DFT results

rutile SnO2 in No. 136, scandium atom occupying a tin lattice site, charge state -1 / DFT (r2SCAN) / Sc displacement from the ideal lattice site 0.00 angstrom